{"compound": "La2Sc2HfZrPt4", "space_group": "C222", "method": "HSE06", "isotropic aggregate V_S [km/s]": 1.647, "elastic Debye temperature θ_D [K]": 194.7}